Calculated properties

r2SCAN run on Pb6Se5 (C2/m) finished: volumetric mass density = 8.092 g/cm^3, mean nearest-neighbour (NN) spacing = 3.044 angstrom, unit cell dimension a = 7.413 angstrom, unit cell dimension b = 12.85 angstrom, unit-cell parameter c = 7.479 angstrom, lattice angle β of the conventional cell = 109.3 degrees